Calculated properties

- β-PtO2 (space group Pnnm), -3% uniaxial strain along [001]: HSE d_max from O to its first coordination shell 1.992 Å, strain averaged over the two transverse directions 0.966 %
- BaZnO2 (barium zinc oxide) (space group Cmcm, no. 63), +2% (010) biaxial strain: r²SCAN d_max from O to its first coordination shell 2.029 Å, εzz (z normal to the (010) plane) -1.410 %
- α-Zn2V2O7 (space group C2/c), +1% biaxial strain in the (001) plane: r²SCAN d_max from O to its first coordination shell 1.773 Å, εzz (z normal to the (001) plane) -0.836 %
- moganite (SiO2) (space group C2/c, no. 15), +1.5% (100) biaxial strain: r²SCAN d_max from O to its first coordination shell 1.620 Å, εzz (z normal to the (100) plane) -0.146 %
- NaKCs2OI2 (space group Immm, no. 71), +2.4% (001) biaxial strain: r²SCAN d_max from O to its first coordination shell 2.480 Å, εzz (z normal to the (001) plane) -0.854 %
- TiSrSi2O7 (space group Cmcm, no. 63), ε_[001] = +0.75%, uniaxial: r²SCAN d_max from O to its first coordination shell 1.664 Å, strain averaged over the two transverse directions -0.178 %
- Pb3O4 (lead oxide) (space group Pbam, no. 55), -0.75% (100) biaxial strain: r²SCAN d_max from O to its first coordination shell 2.531 Å, εzz (z normal to the (100) plane) 0.395 %
- HfSnO4 (hafnium tin oxide) (space group Cmmm, no. 65), under 5 GPa pressure: r²SCAN d_max from O to its first coordination shell 2.066 Å, (V − V0)/V0 -2.160 %
- fergusonite NbLuO4, -1% (001) biaxial strain: HSE d_max from O to its first coordination shell 1.922 Å, εzz (z normal to the (001) plane) 0.864 %
- thortveitite-type Lu2Si2O7, under 16 GPa pressure: r²SCAN d_max from O to its first coordination shell 1.616 Å, (V − V0)/V0 -9.204 %
- YZr4O9 (yttrium zirconium oxide) (space group P1, no. 1), under 10 GPa pressure: r²SCAN d_max from O to its first coordination shell 2.696 Å, (V − V0)/V0 -4.463 %
- W3S8O (space group Cmmm, no. 65), under 4 GPa pressure: r²SCAN d_max from O to its first coordination shell 2.184 Å, (V − V0)/V0 -4.369 %